Relaxed structures from a DFT study of interstitial C at the 1/2⟨110⟩ 60° dislocation in Pt (Fm-3m)

They can include metastable forms and reference structures, such as a clean host or a free molecule. Learned potentials proposed many of the starting structures, and made any amorphous part.

The defect in the dipole's cell (CPt630), relaxed in PBEsol with the first 411 atoms held:
631
Lattice="42.2779 0 -0.6929 1.1936 27.1104 0.6847 0 0 8.3149" pbc="T T T"
Pt 19.886 1.14 -0.294
Pt 40.86 10.074 -0.264
Pt 42.398 12.442 -0.335
Pt 14.929 1.365 -0.198
Pt 23.306 5.441 -0.23
Pt 25.012 7.633 -0.173
Pt 39.349 7.726 -0.17
Pt 36.134 9.88 -0.16
Pt 37.696 12.225 -0.211
Pt 41.211 3.319 -0.053
Pt 37.839 5.403 -0.083
Pt 29.799 7.508 -0.136
Pt 34.577 7.553 -0.115
Pt 31.403 9.778 -0.118
Pt 26.667 9.852 -0.117
Pt 23.578 12.271 -0.046
Pt 20.491 14.74 0.061
Pt 22.11 16.962 0.119
Pt 6.497 8.136 0.16
Pt 19.104 19.406 0.208
Pt 3.283 10.302 0.276
Pt 1.832 7.935 0.397
Pt 19.376 26.111 0.375
Pt 3.902 3.552 0.641
Pt 0.425 5.613 0.55
Pt 2.385 1.282 0.67
Pt 5.384 5.79 0.67
Pt 7.409 1.505 0.841
Pt 17.409 1.259 1.143
Pt 40.049 12.33 1.115
Pt 41.607 14.702 1.062
Pt 12.444 1.446 1.191
Pt 19.124 3.394 1.151
Pt 9.064 3.68 1.159
Pt 25.738 5.352 1.16
Pt 20.866 5.542 1.173
Pt 15.929 5.752 1.247
Pt 27.405 7.556 1.227
Pt 22.625 7.728 1.214
Pt 41.734 7.829 1.162
Pt 38.498 9.97 1.181
Pt 14.135 3.605 1.255
Pt 35.419 5.313 1.308
Pt 40.266 5.507 1.277
Pt 10.762 5.854 1.346
Pt 32.19 7.507 1.269
Pt 36.963 7.631 1.253
Pt 17.899 7.949 1.26
Pt 13.284 8.148 1.343
Pt 29.034 9.793 1.27
Pt 33.769 9.811 1.255
Pt 24.306 9.941 1.27
Pt 19.616 10.17 1.302
Pt 25.925 12.167 1.324
Pt 42.171 1.156 1.377
Pt 38.747 3.204 1.353
Pt 8.763 8.133 1.436
Pt 14.958 10.408 1.369
Pt 21.236 12.392 1.36
Pt 16.558 12.638 1.411
Pt 22.828 14.614 1.423
Pt 2.049 26.11 1.411
Pt 7.009 26.345 1.436
Pt 10.299 10.499 1.458
Pt 11.866 12.784 1.473
Pt 18.149 14.861 1.467
Pt 13.451 15.044 1.499
Pt 8.742 15.061 1.545
Pt 19.773 17.083 1.526
Pt 15.062 17.283 1.539
Pt 10.327 17.362 1.539
Pt 7.154 19.589 1.536
Pt 3.893 21.74 1.505
Pt 8.726 21.892 1.52
Pt 5.439 24.047 1.453
Pt 5.625 10.413 1.583
Pt 7.17 12.741 1.56
Pt 4.032 14.919 1.631
Pt 5.595 17.263 1.58
Pt 2.381 19.417 1.591
Pt 16.719 19.502 1.596
Pt 11.931 19.631 1.558
Pt 13.566 21.857 1.617
Pt 10.327 24.161 1.561
Pt 4.186 8.041 1.68
Pt 0.937 10.184 1.742
Pt 2.468 12.557 1.679
Pt 0.869 17.07 1.684
Pt 18.426 21.693 1.653
Pt 20.14 23.853 1.695
Pt 15.229 24.049 1.711
Pt 11.971 26.372 1.709
Pt 16.908 26.219 1.792
Pt 2.878 5.714 1.933
Pt 1.406 3.435 2.005
Pt 4.893 1.414 2.082
Pt 6.46 3.672 2.175
Pt 42.398 12.442 2.437
Pt 19.886 1.14 2.478
Pt 9.943 1.492 2.474
Pt 21.594 3.28 2.498
Pt 23.306 5.441 2.541
Pt 40.859 10.074 2.507
Pt 14.929 1.365 2.573
Pt 16.637 3.508 2.587
Pt 18.411 5.65 2.59
Pt 8.079 5.824 2.644
Pt 29.799 7.508 2.636
Pt 25.012 7.633 2.599
Pt 39.349 7.726 2.602
Pt 20.252 7.835 2.617
Pt 36.134 9.88 2.612
Pt 37.696 12.225 2.561
Pt 41.211 3.319 2.719
Pt 11.615 3.668 2.662
Pt 37.839 5.403 2.688
Pt 13.394 5.828 2.683
Pt 34.577 7.553 2.657
Pt 15.576 8.061 2.684
Pt 31.403 9.778 2.654
Pt 26.667 9.852 2.654
Pt 21.955 10.049 2.667
Pt 17.285 10.295 2.717
Pt 23.578 12.271 2.726
Pt 11.017 8.177 2.773
Pt 12.629 10.482 2.798
Pt 18.898 12.518 2.77
Pt 14.214 12.732 2.826
Pt 20.491 14.74 2.833
Pt 2.986 23.939 2.84
Pt 4.534 26.236 2.789
Pt 6.497 8.136 2.932
Pt 7.97 10.47 2.898
Pt 9.519 12.784 2.899
Pt 15.803 14.967 2.87
Pt 11.096 15.078 2.904
Pt 22.11 16.962 2.891
Pt 17.423 17.193 2.923
Pt 7.96 17.331 2.938
Pt 12.695 17.344 2.923
Pt 4.767 19.512 2.939
Pt 9.541 19.634 2.925
Pt 1.466 21.637 2.916
Pt 6.312 21.83 2.886
Pt 11.142 21.902 2.95
Pt 7.883 24.131 2.87
Pt 9.486 26.403 2.935
Pt 3.283 10.302 3.048
Pt 4.817 12.664 3.001
Pt 6.387 15.004 2.968
Pt 3.231 17.173 3.01
Pt 19.104 19.406 2.98
Pt 14.325 19.58 2.967
Pt 15.994 21.783 3.035
Pt 12.779 24.121 3.044
Pt 1.679 14.814 3.077
Pt 17.681 23.958 3.103
Pt 19.376 26.111 3.147
Pt 1.832 7.935 3.169
Pt 14.443 26.308 3.173
Pt 0.425 5.613 3.322
Pt 2.385 1.282 3.441
Pt 3.902 3.552 3.412
Pt 5.385 5.79 3.442
Pt 7.409 1.505 3.613
Pt 41.607 14.702 3.833
Pt 17.409 1.259 3.915
Pt 19.124 3.394 3.923
Pt 9.064 3.68 3.931
Pt 25.738 5.352 3.931
Pt 20.866 5.543 3.944
Pt 41.734 7.829 3.933
Pt 40.049 12.33 3.886
Pt 12.444 1.446 3.963
Pt 14.135 3.605 4.027
Pt 40.266 5.507 4.048
Pt 15.929 5.752 4.018
Pt 32.19 7.507 4.04
Pt 27.405 7.556 3.998
Pt 36.963 7.631 4.025
Pt 22.625 7.728 3.986
Pt 17.9 7.949 4.032
Pt 29.034 9.793 4.042
Pt 33.769 9.811 4.026
Pt 24.306 9.941 4.042
Pt 38.498 9.97 3.953
Pt 42.171 1.156 4.149
Pt 38.747 3.204 4.125
Pt 35.419 5.313 4.079
Pt 10.763 5.854 4.118
Pt 13.284 8.148 4.114
Pt 19.616 10.17 4.074
Pt 14.958 10.408 4.14
Pt 25.925 12.167 4.095
Pt 21.236 12.392 4.132
Pt 8.763 8.133 4.208
Pt 10.299 10.499 4.23
Pt 16.558 12.638 4.183
Pt 11.866 12.784 4.245
Pt 22.828 14.614 4.195
Pt 18.149 14.861 4.239
Pt 5.439 24.047 4.225
Pt 2.049 26.11 4.182
Pt 7.009 26.345 4.208
Pt 7.17 12.741 4.331
Pt 13.451 15.044 4.271
Pt 8.742 15.061 4.316
Pt 19.773 17.083 4.298
Pt 15.062 17.283 4.311
Pt 10.327 17.362 4.311
Pt 7.153 19.589 4.308
Pt 11.931 19.631 4.33
Pt 3.893 21.74 4.277
Pt 8.726 21.892 4.292
Pt 10.327 24.161 4.332
Pt 5.625 10.413 4.355
Pt 2.468 12.557 4.45
Pt 4.032 14.919 4.403
Pt 5.595 17.263 4.352
Pt 2.381 19.417 4.362
Pt 16.719 19.502 4.367
Pt 18.426 21.693 4.425
Pt 13.566 21.857 4.389
Pt 4.186 8.041 4.452
Pt 0.937 10.184 4.514
Pt 0.869 17.07 4.456
Pt 20.14 23.853 4.467
Pt 15.229 24.049 4.482
Pt 11.971 26.372 4.48
Pt 16.908 26.219 4.564
Pt 2.878 5.714 4.705
Pt 1.406 3.435 4.777
Pt 4.894 1.414 4.854
Pt 6.46 3.672 4.947
Pt 19.886 1.14 5.25
Pt 9.943 1.492 5.246
Pt 42.398 12.442 5.208
Pt 14.929 1.365 5.345
Pt 21.594 3.28 5.27
Pt 23.306 5.441 5.313
Pt 40.859 10.074 5.279
Pt 37.696 12.225 5.332
Pt 16.638 3.508 5.359
Pt 11.615 3.668 5.433
Pt 18.412 5.65 5.362
Pt 8.079 5.824 5.416
Pt 29.799 7.508 5.408
Pt 25.012 7.633 5.37
Pt 34.577 7.553 5.428
Pt 39.349 7.726 5.373
Pt 20.252 7.835 5.389
Pt 31.403 9.778 5.425
Pt 26.667 9.852 5.426
Pt 36.134 9.88 5.384
Pt 21.955 10.049 5.439
Pt 41.211 3.319 5.491
Pt 37.839 5.403 5.46
Pt 13.394 5.828 5.455
Pt 15.576 8.061 5.456
Pt 11.017 8.177 5.545
Pt 17.285 10.295 5.489
Pt 23.578 12.271 5.498
Pt 18.898 12.518 5.542
Pt 12.629 10.482 5.569
Pt 14.214 12.732 5.597
Pt 20.491 14.74 5.604
Pt 15.803 14.967 5.641
Pt 2.986 23.939 5.612
Pt 7.883 24.131 5.642
Pt 4.534 26.236 5.56
Pt 6.497 8.136 5.703
Pt 7.97 10.47 5.67
Pt 9.519 12.784 5.67
Pt 6.387 15.004 5.739
Pt 11.096 15.078 5.675
Pt 22.11 16.962 5.663
Pt 17.423 17.193 5.695
Pt 7.96 17.331 5.71
Pt 12.695 17.344 5.695
Pt 4.767 19.512 5.711
Pt 9.541 19.634 5.697
Pt 14.325 19.58 5.739
Pt 1.465 21.637 5.688
Pt 6.312 21.83 5.658
Pt 11.142 21.902 5.722
Pt 9.486 26.403 5.706
Pt 3.283 10.302 5.819
Pt 4.817 12.664 5.772
Pt 1.679 14.814 5.848
Pt 3.231 17.173 5.782
Pt 19.104 19.406 5.751
Pt 15.994 21.783 5.807
Pt 12.779 24.121 5.815
Pt 1.832 7.935 5.94
Pt 17.68 23.958 5.875
Pt 19.376 26.111 5.919
Pt 14.443 26.308 5.944
Pt 0.425 5.613 6.093
Pt 2.385 1.282 6.213
Pt 3.902 3.552 6.184
Pt 5.385 5.79 6.213
Pt 7.409 1.505 6.384
Pt 41.607 14.702 6.605
Pt 17.409 1.259 6.687
Pt 12.444 1.446 6.735
Pt 19.124 3.394 6.695
Pt 9.064 3.68 6.702
Pt 25.738 5.352 6.703
Pt 20.866 5.543 6.716
Pt 41.734 7.829 6.705
Pt 38.498 9.97 6.725
Pt 40.049 12.33 6.658
Pt 14.135 3.605 6.798
Pt 40.266 5.507 6.82
Pt 15.929 5.752 6.79
Pt 32.19 7.507 6.812
Pt 27.405 7.556 6.77
Pt 36.963 7.631 6.797
Pt 22.625 7.728 6.758
Pt 17.9 7.949 6.803
Pt 29.034 9.793 6.814
Pt 33.769 9.811 6.798
Pt 24.306 9.941 6.814
Pt 19.616 10.17 6.846
Pt 42.171 1.156 6.921
Pt 38.747 3.204 6.897
Pt 35.419 5.313 6.851
Pt 10.762 5.854 6.889
Pt 13.284 8.148 6.886
Pt 14.958 10.408 6.912
Pt 25.925 12.167 6.867
Pt 21.236 12.392 6.904
Pt 8.763 8.133 6.98
Pt 10.299 10.499 7.002
Pt 16.558 12.638 6.954
Pt 11.866 12.784 7.017
Pt 22.828 14.614 6.966
Pt 18.149 14.861 7.011
Pt 13.451 15.044 7.042
Pt 3.893 21.74 7.048
Pt 5.439 24.047 6.996
Pt 2.049 26.11 6.954
Pt 7.009 26.345 6.979
Pt 5.625 10.413 7.126
Pt 7.17 12.741 7.103
Pt 8.742 15.061 7.088
Pt 19.773 17.083 7.07
Pt 5.595 17.263 7.123
Pt 15.062 17.283 7.083
Pt 10.327 17.362 7.083
Pt 2.381 19.417 7.134
Pt 16.719 19.502 7.139
Pt 7.153 19.589 7.08
Pt 11.931 19.631 7.101
Pt 8.726 21.892 7.063
Pt 10.327 24.161 7.104
Pt 4.186 8.041 7.224
Pt 2.468 12.557 7.222
Pt 4.032 14.919 7.174
Pt 0.869 17.07 7.227
Pt 18.426 21.693 7.196
Pt 13.566 21.857 7.16
Pt 20.14 23.853 7.239
Pt 0.937 10.184 7.286
Pt 15.229 24.049 7.254
Pt 16.908 26.219 7.336
Pt 11.971 26.372 7.252
Pt 1.406 3.435 7.549
Pt 2.878 5.714 7.477
Pt 4.893 1.414 7.625
Pt 6.46 3.672 7.718
Pt 9.943 1.492 8.018
Pt 21.594 3.28 8.042
Pt 16.637 3.508 8.131
Pt 18.411 5.65 8.134
Pt 11.615 3.668 8.205
Pt 8.079 5.824 8.187
Pt 13.393 5.828 8.227
Pt 20.252 7.835 8.16
Pt 15.576 8.061 8.227
Pt 21.955 10.049 8.211
Pt 11.017 8.177 8.317
Pt 17.285 10.295 8.261
Pt 12.629 10.482 8.341
Pt 18.898 12.518 8.314
Pt 4.533 26.236 8.332
Pt 7.97 10.47 8.442
Pt 14.214 12.732 8.369
Pt 9.519 12.784 8.442
Pt 15.803 14.967 8.413
Pt 11.096 15.078 8.447
Pt 6.312 21.83 8.429
Pt 2.986 23.939 8.384
Pt 7.883 24.131 8.414
Pt 4.817 12.664 8.544
Pt 6.387 15.004 8.511
Pt 17.423 17.193 8.467
Pt 7.96 17.331 8.482
Pt 12.695 17.344 8.467
Pt 4.767 19.512 8.483
Pt 9.541 19.634 8.468
Pt 14.325 19.58 8.511
Pt 1.465 21.637 8.46
Pt 11.142 21.902 8.493
Pt 9.485 26.403 8.478
Pt 1.679 14.814 8.62
Pt 3.231 17.173 8.554
Pt 15.994 21.783 8.578
Pt 17.68 23.958 8.647
Pt 12.779 24.121 8.587
Pt 14.443 26.308 8.716
Pt 24.818 0.931 -0.365
Pt 29.761 0.766 -0.273
Pt 26.505 3.097 -0.286
Pt 39.262 14.583 -0.26
Pt 28.17 5.281 -0.19
Pt 31.412 2.968 -0.128
Pt 33.007 5.246 -0.096
Pt 28.276 12.092 -0.076
Pt 32.985 12.077 -0.122
Pt 34.559 14.394 -0.137
Pt 34.718 0.791 -0.011
Pt 39.686 1.039 0.009
Pt 36.289 3.096 -0.031
Pt 29.862 14.351 -0.05
Pt 25.169 14.497 0.011
Pt 31.437 16.637 -0.037
Pt 32.988 19.012 -0.014
Pt 26.775 16.728 0.054
Pt 28.46 18.989 0.083
Pt 30.831 21.293 0.079
Pt 23.825 19.175 0.16
Pt 25.727 21.376 0.173
Pt 20.852 21.587 0.249
Pt 32.67 23.442 0.246
Pt 27.525 23.545 0.172
Pt 29.252 25.725 0.232
Pt 22.594 23.744 0.272
Pt 24.311 25.888 0.285
Pt 34.328 25.61 0.607
Pt 39.356 25.876 0.746
Pt 36.47 21.326 0.793
Pt 37.872 23.602 0.777
Pt 42.806 23.83 0.779
Pt 41.323 21.534 0.868
Pt 27.284 0.847 1.026
Pt 22.354 1.029 1.049
Pt 39.917 19.204 1.019
Pt 24.05 3.183 1.091
Pt 38.452 16.835 1.139
Pt 28.961 3.019 1.16
Pt 30.595 5.235 1.249
Pt 35.341 12.134 1.226
Pt 36.912 14.471 1.19
Pt 35.279 18.966 1.241
Pt 32.25 0.716 1.275
Pt 33.848 3.004 1.328
Pt 30.63 12.059 1.291
Pt 32.209 14.351 1.296
Pt 33.765 16.662 1.293
Pt 37.198 0.914 1.403
Pt 27.513 14.402 1.369
Pt 29.101 16.648 1.4
Pt 30.734 18.931 1.42
Pt 24.446 16.837 1.476
Pt 26.155 19.067 1.511
Pt 28.156 21.294 1.515
Pt 29.953 23.528 1.548
Pt 21.472 19.292 1.575
Pt 33.847 21.256 1.569
Pt 23.282 21.477 1.604
C 32.034 22.018 1.579
Pt 25.056 23.633 1.613
Pt 26.779 25.79 1.631
Pt 31.763 25.645 1.738
Pt 21.842 25.999 1.717
Pt 35.356 23.467 2.055
Pt 36.852 25.74 2.115
Pt 41.844 25.994 2.121
Pt 40.34 23.719 2.183
Pt 42.282 19.314 2.337
Pt 38.89 21.429 2.266
Pt 24.818 0.931 2.405
Pt 40.796 16.956 2.446
Pt 29.763 0.765 2.501
Pt 26.505 3.096 2.485
Pt 39.261 14.584 2.511
Pt 37.571 19.092 2.505
Pt 31.412 2.969 2.643
Pt 28.17 5.28 2.581
Pt 32.985 12.077 2.65
Pt 34.558 14.393 2.633
Pt 36.113 16.714 2.608
Pt 36.29 3.096 2.741
Pt 33.007 5.246 2.676
Pt 28.276 12.091 2.695
Pt 29.861 14.349 2.723
Pt 31.436 16.63 2.739
Pt 32.99 18.996 2.749
Pt 34.716 0.79 2.763
Pt 39.683 1.037 2.782
Pt 25.169 14.497 2.783
Pt 26.776 16.73 2.828
Pt 28.462 18.991 2.858
Pt 23.825 19.175 2.933
Pt 30.685 21.282 2.879
Pt 25.719 21.375 2.958
Pt 20.851 21.588 3.021
Pt 27.519 23.542 2.963
Pt 22.593 23.744 3.044
Pt 29.252 25.719 3.022
Pt 32.627 23.411 3.052
Pt 24.31 25.888 3.056
Pt 34.316 25.601 3.373
Pt 39.348 25.871 3.52
Pt 36.393 21.336 3.565
Pt 41.316 21.534 3.64
Pt 37.851 23.595 3.558
Pt 42.802 23.829 3.552
Pt 27.283 0.847 3.797
Pt 22.353 1.03 3.821
Pt 39.917 19.203 3.791
Pt 28.961 3.017 3.932
Pt 24.05 3.183 3.862
Pt 38.453 16.837 3.91
Pt 32.242 0.713 4.044
Pt 30.595 5.234 4.021
Pt 35.34 12.136 3.998
Pt 36.912 14.473 3.963
Pt 35.25 18.987 4.025
Pt 33.847 3.002 4.099
Pt 30.63 12.058 4.063
Pt 32.209 14.348 4.069
Pt 27.514 14.404 4.14
Pt 33.764 16.66 4.067
Pt 37.189 0.908 4.175
Pt 29.105 16.653 4.17
Pt 24.445 16.836 4.248
Pt 30.737 18.95 4.199
Pt 26.158 19.071 4.284
Pt 21.472 19.292 4.347
Pt 28.214 21.306 4.31
Pt 30.03 23.5 4.347
Pt 33.716 21.29 4.351
Pt 23.281 21.478 4.375
Pt 25.056 23.636 4.387
Pt 26.778 25.792 4.404
Pt 31.771 25.627 4.505
Pt 21.842 25.998 4.489
Pt 35.284 23.448 4.827
Pt 36.828 25.722 4.887
Pt 41.839 25.993 4.892
Pt 38.878 21.427 5.032
Pt 40.331 23.716 4.954
Pt 42.284 19.312 5.107
Pt 24.817 0.933 5.177
Pt 40.796 16.955 5.218
Pt 29.762 0.768 5.271
Pt 26.505 3.098 5.256
Pt 39.262 14.583 5.282
Pt 37.564 19.096 5.271
Pt 31.412 2.969 5.415
Pt 33.007 5.246 5.447
Pt 28.17 5.281 5.352
Pt 32.985 12.076 5.422
Pt 34.558 14.395 5.406
Pt 36.112 16.721 5.377
Pt 34.709 0.784 5.533
Pt 36.288 3.094 5.512
Pt 28.276 12.093 5.467
Pt 29.861 14.351 5.494
Pt 31.437 16.631 5.509
Pt 32.981 19 5.529
Pt 39.681 1.037 5.552
Pt 25.17 14.496 5.554
Pt 26.775 16.728 5.598
Pt 28.458 18.987 5.629
Pt 30.876 21.29 5.633
Pt 23.826 19.177 5.704
Pt 25.726 21.377 5.726
Pt 27.533 23.545 5.729
Pt 20.852 21.588 5.792
Pt 32.644 23.417 5.804
Pt 22.594 23.743 5.816
Pt 29.257 25.723 5.786
Pt 24.309 25.889 5.828
Pt 34.307 25.602 6.149
Pt 36.404 21.337 6.34
Pt 37.849 23.593 6.326
Pt 42.803 23.831 6.322
Pt 39.344 25.87 6.29
Pt 41.324 21.534 6.406
Pt 27.283 0.851 6.568
Pt 22.354 1.03 6.593
Pt 24.05 3.183 6.635
Pt 39.919 19.201 6.558
Pt 28.961 3.02 6.703
Pt 36.912 14.473 6.732
Pt 38.453 16.834 6.68
Pt 32.242 0.714 6.818
Pt 30.595 5.235 6.792
Pt 30.63 12.059 6.834
Pt 35.341 12.136 6.769
Pt 32.209 14.35 6.841
Pt 33.765 16.664 6.838
Pt 35.254 18.992 6.796
Pt 37.192 0.91 6.945
Pt 33.847 3.003 6.87
Pt 27.514 14.403 6.913
Pt 29.104 16.654 6.943
Pt 24.445 16.836 7.019
Pt 30.731 18.955 6.963
Pt 26.158 19.071 7.054
Pt 21.472 19.293 7.118
Pt 28.252 21.31 7.062
Pt 33.702 21.29 7.061
Pt 23.284 21.479 7.149
Pt 30.047 23.496 7.074
Pt 25.058 23.637 7.156
Pt 26.778 25.794 7.173
Pt 31.764 25.631 7.274
Pt 21.842 25.998 7.26
Pt 35.311 23.444 7.599
Pt 40.343 23.72 7.724
Pt 36.838 25.726 7.657
Pt 41.842 25.995 7.662
Pt 38.91 21.427 7.795
Pt 42.282 19.313 7.88
Pt 40.796 16.955 7.99
Pt 37.576 19.089 8.035
Pt 36.115 16.713 8.145

The defect in the perfect supercell (CPt243), relaxed in PBEsol with the first 33 atoms held:
244
Lattice="21.6026 0 1.3858 12.0015 20.3671 1.3858 0 0 8.3149" pbc="T T T"
Pt 7.201 0 1.386
Pt 4.001 2.263 1.386
Pt 8.801 2.263 1.386
Pt 16.802 6.789 1.386
Pt 6.401 2.263 2.772
Pt 3.2 4.526 2.772
Pt 12.802 4.526 2.772
Pt 22.403 4.526 2.772
Pt 19.202 6.789 2.772
Pt 7.201 0 4.157
Pt 4.001 2.263 4.157
Pt 8.801 2.263 4.157
Pt 16.802 6.789 4.157
Pt 21.603 6.789 4.157
Pt 18.402 9.052 4.157
Pt 6.401 2.263 5.543
Pt 3.2 4.526 5.543
Pt 12.802 4.526 5.543
Pt 22.403 4.526 5.543
Pt 19.202 6.789 5.543
Pt 7.201 0 6.929
Pt 4.001 2.263 6.929
Pt 8.801 2.263 6.929
Pt 16.802 6.789 6.929
Pt 21.603 6.789 6.929
Pt 18.402 9.052 6.929
Pt 6.401 2.263 8.315
Pt 3.2 4.526 8.315
Pt 12.802 4.526 8.315
Pt 22.403 4.526 8.315
Pt 19.202 6.789 8.315
Pt 21.603 6.789 9.701
Pt 18.402 9.052 9.701
Pt 0.007 0.009 0.002
Pt 2.406 0.005 1.387
Pt 12 0.003 1.386
Pt 16.8 0.021 1.384
Pt 13.6 2.269 1.387
Pt 18.404 2.272 1.386
Pt 5.599 4.522 1.386
Pt 10.402 4.52 1.387
Pt 15.202 4.53 1.386
Pt 7.2 6.777 1.387
Pt 12.005 6.782 1.388
Pt 8.806 9.028 1.387
Pt 13.606 9.048 1.39
Pt 10.416 11.286 1.385
Pt 15.207 11.313 1.39
Pt 12.033 13.574 1.385
Pt 13.624 15.845 1.388
Pt 28.769 13.526 2.727
Pt 30.439 15.89 2.725
Pt 0.007 0.01 2.775
Pt 4.803 0.003 2.772
Pt 9.601 0.001 2.771
Pt 14.4 0.012 2.772
Pt 19.209 0.017 2.774
Pt 1.603 2.266 2.773
Pt 11.201 2.262 2.772
Pt 16.002 2.274 2.773
Pt 20.805 2.27 2.773
Pt 8 4.52 2.772
Pt 17.603 4.531 2.772
Pt 4.798 6.781 2.772
Pt 9.603 6.775 2.773
Pt 14.404 6.788 2.773
Pt 24.001 6.785 2.772
Pt 6.395 9.031 2.774
Pt 11.206 9.037 2.775
Pt 20.8 9.049 2.772
Pt 25.597 9.041 2.772
Pt 16.004 9.051 2.773
Pt 8.004 11.263 2.777
Pt 12.81 11.309 2.777
Pt 17.603 11.314 2.774
Pt 22.396 11.309 2.773
Pt 27.189 11.29 2.773
Pt 9.674 13.524 2.781
Pt 14.416 13.579 2.777
Pt 19.202 13.577 2.774
Pt 23.984 13.573 2.77
Pt 16.014 15.845 2.775
Pt 20.8 15.841 2.774
Pt 25.576 15.844 2.764
Pt 11.248 15.855 2.777
Pt 12.817 18.116 2.775
Pt 17.607 18.107 2.773
Pt 22.401 18.106 2.772
Pt 27.192 18.132 2.763
Pt 32.02 18.125 2.774
Pt 2.403 0.003 4.16
Pt 12 0.002 4.157
Pt 16.8 0.02 4.161
Pt 13.6 2.268 4.157
Pt 18.404 2.272 4.159
Pt 5.599 4.522 4.158
Pt 10.402 4.52 4.158
Pt 15.202 4.53 4.158
Pt 20.004 4.529 4.158
Pt 7.2 6.777 4.16
Pt 12.005 6.782 4.159
Pt 8.806 9.027 4.164
Pt 13.606 9.048 4.16
Pt 23.198 9.047 4.159
Pt 10.417 11.283 4.172
Pt 15.207 11.313 4.161
Pt 20 11.312 4.16
Pt 24.79 11.302 4.159
Pt 12.033 13.573 4.172
Pt 16.809 13.578 4.161
Pt 21.595 13.574 4.159
Pt 26.361 13.561 4.159
C 29.606 14.707 4.162
Pt 13.624 15.845 4.165
Pt 18.407 15.843 4.16
Pt 23.193 15.84 4.158
Pt 27.936 15.889 4.155
Pt 15.211 18.11 4.161
Pt 20.004 18.106 4.158
Pt 24.799 18.108 4.157
Pt 29.604 18.151 4.159
Pt 0.002 0.001 5.546
Pt 4.802 0.002 5.544
Pt 9.599 0.001 5.543
Pt 14.396 0.015 5.545
Pt 19.204 0.009 5.546
Pt 1.601 2.264 5.544
Pt 11.201 2.262 5.543
Pt 16.001 2.275 5.544
Pt 20.805 2.266 5.545
Pt 8 4.52 5.545
Pt 17.604 4.53 5.544
Pt 4.799 6.785 5.545
Pt 9.604 6.774 5.545
Pt 14.404 6.789 5.544
Pt 24.001 6.786 5.544
Pt 6.401 9.04 5.547
Pt 11.211 9.034 5.549
Pt 20.8 9.049 5.545
Pt 25.597 9.041 5.545
Pt 16.005 9.051 5.545
Pt 12.814 11.306 5.55
Pt 17.604 11.314 5.545
Pt 22.396 11.309 5.546
Pt 27.19 11.29 5.547
Pt 14.421 13.577 5.55
Pt 19.203 13.577 5.546
Pt 23.985 13.573 5.547
Pt 16.015 15.845 5.547
Pt 20.8 15.842 5.544
Pt 12.811 18.107 5.548
Pt 17.607 18.108 5.545
Pt 22.401 18.106 5.543
Pt 32.021 18.126 5.548
Pt 8.013 11.285 5.556
Pt 28.773 13.523 5.597
Pt 9.632 13.555 5.571
Pt 11.23 15.84 5.557
Pt 25.576 15.842 5.552
Pt 30.443 15.887 5.596
Pt 27.193 18.129 5.551
Pt 2.403 0.003 6.93
Pt 11.997 0.003 6.929
Pt 16.797 0.021 6.93
Pt 13.6 2.269 6.929
Pt 18.404 2.27 6.93
Pt 5.599 4.524 6.93
Pt 10.402 4.519 6.93
Pt 15.202 4.531 6.929
Pt 20.004 4.528 6.929
Pt 7.2 6.779 6.931
Pt 12.005 6.781 6.931
Pt 8.809 9.027 6.933
Pt 13.609 9.047 6.933
Pt 23.201 9.049 6.931
Pt 10.418 11.29 6.936
Pt 15.21 11.312 6.933
Pt 20 11.312 6.931
Pt 24.796 11.31 6.932
Pt 12.031 13.57 6.936
Pt 16.811 13.578 6.933
Pt 21.594 13.575 6.931
Pt 26.379 13.576 6.938
Pt 13.626 15.842 6.934
Pt 18.407 15.843 6.931
Pt 23.187 15.842 6.931
Pt 27.981 15.857 6.949
Pt 15.209 18.108 6.932
Pt 20.004 18.106 6.929
Pt 24.794 18.11 6.929
Pt 29.597 18.128 6.938
Pt 4.803 0.003 8.315
Pt 9.6 0.001 8.315
Pt 14.395 0.016 8.314
Pt 19.204 0.009 8.316
Pt 1.603 2.266 8.315
Pt 11.201 2.262 8.316
Pt 16.001 2.275 8.316
Pt 20.805 2.266 8.316
Pt 8 4.52 8.315
Pt 17.604 4.53 8.315
Pt 4.799 6.785 8.315
Pt 9.604 6.774 8.317
Pt 14.404 6.789 8.317
Pt 24.002 6.788 8.315
Pt 6.401 9.04 8.316
Pt 11.21 9.035 8.318
Pt 20.801 9.049 8.316
Pt 25.603 9.05 8.316
Pt 16.005 9.051 8.317
Pt 8.012 11.286 8.312
Pt 12.814 11.307 8.32
Pt 17.604 11.314 8.318
Pt 22.398 11.311 8.317
Pt 27.203 11.31 8.317
Pt 9.628 13.557 8.303
Pt 14.422 13.576 8.319
Pt 19.202 13.576 8.318
Pt 23.983 13.576 8.316
Pt 28.805 13.572 8.319
Pt 11.23 15.84 8.314
Pt 16.015 15.845 8.319
Pt 20.798 15.841 8.316
Pt 25.579 15.846 8.315
Pt 30.407 15.842 8.319
Pt 12.811 18.108 8.318
Pt 17.607 18.108 8.316
Pt 22.399 18.107 8.315
Pt 27.19 18.125 8.314
Pt 32.007 18.106 8.319
Pt 20.004 4.529 9.701
Pt 23.201 9.049 9.701
Pt 20 11.312 9.703
Pt 24.796 11.311 9.701
Pt 16.809 13.578 9.705
Pt 21.593 13.575 9.703
Pt 26.379 13.576 9.694
Pt 18.406 15.843 9.703
Pt 23.188 15.842 9.7
Pt 27.977 15.859 9.681
Pt 15.211 18.11 9.703
Pt 20.004 18.106 9.702
Pt 24.794 18.111 9.7
Pt 29.596 18.13 9.694
